Computed values

formula & space group & method & result \\
\hline
Ba2MgAg3Zn4 & P-4m2 & r2SCAN & imaginary part of the dielectric constant due to interband transitions at 0.5 eV 94; imaginary part of the dielectric constant due to interband transitions at 0.75 eV 54; imaginary part of the dielectric constant due to interband transitions at 1 eV 40; imaginary part of the dielectric constant due to interband transitions at 1.25 eV 29; imaginary part of the dielectric constant due to interband transitions at 1.5 eV 18; imaginary part of the dielectric constant due to interband transitions at 2 eV 8.9 \\
AcFePH & P4/nmm & r2SCAN & imaginary part of the dielectric constant due to interband transitions at 3 eV 9.3; imaginary part of the dielectric constant due to interband transitions at 5 eV 7.3 \\
Zr₂Pd₄Au₃ & C2/m & r2SCAN & imaginary part of the dielectric constant due to interband transitions at 3 eV 18; imaginary part of the dielectric constant due to interband transitions at 5 eV 8.9 \\
Ba₂YPtO₆ & Fm3̄m & r2SCAN & imaginary part of the dielectric constant due to interband transitions at 3 eV 0.03; imaginary part of the dielectric constant due to interband transitions at 5 eV 4.2 \\
La₆AlSe₅ & C2/m & r2SCAN+rVV10 & imaginary part of the dielectric constant due to interband transitions at 3 eV 3.3; imaginary part of the dielectric constant due to interband transitions at 5 eV 7.2 \\
Mg6NiAg5 & Immm & r2SCAN & imaginary part of the dielectric constant due to interband transitions at 3 eV 4.6; imaginary part of the dielectric constant due to interband transitions at 5 eV 2.8 \\
Ta4CuGaC2 & P-6m2 & r2SCAN & imaginary part of the dielectric constant due to interband transitions at 3 eV 17; imaginary part of the dielectric constant due to interband transitions at 5 eV 9.1 \\
LaCu₁₂Be & Fm3̄c & r2SCAN & imaginary part of the dielectric constant due to interband transitions at 3 eV 12; imaginary part of the dielectric constant due to interband transitions at 5 eV 4.6 \\
ZrFe₄Pt & F4̄3m & r2SCAN & imaginary part of the dielectric constant due to interband transitions at 3 eV 14; imaginary part of the dielectric constant due to interband transitions at 5 eV 10 \\
GaSiTe₄ & I4̄ & r2SCAN+rVV10 & imaginary part of the dielectric constant due to interband transitions at 0.5 eV 23; imaginary part of the dielectric constant due to interband transitions at 0.75 eV 7.5; imaginary part of the dielectric constant due to interband transitions at 1 eV 4.9; imaginary part of the dielectric constant due to interband transitions at 1.25 eV 2.9; imaginary part of the dielectric constant due to interband transitions at 1.5 eV 2.0; imaginary part of the dielectric constant due to interband transitions at 2 eV 1.6 \\
Y₆PdCu₅ & Cmmm & r2SCAN & imaginary part of the dielectric constant due to interband transitions at 0.5 eV 54; imaginary part of the dielectric constant due to interband transitions at 0.75 eV 41; imaginary part of the dielectric constant due to interband transitions at 1 eV 29; imaginary part of the dielectric constant due to interband transitions at 1.25 eV 14; imaginary part of the dielectric constant due to interband transitions at 1.5 eV 6.8; imaginary part of the dielectric constant due to interband transitions at 2 eV 6.2 \\
Y₂AgZn₁₆ & R3m & r2SCAN & imaginary part of the dielectric constant due to interband transitions at 3 eV 20; imaginary part of the dielectric constant due to interband transitions at 5 eV 5.7 \\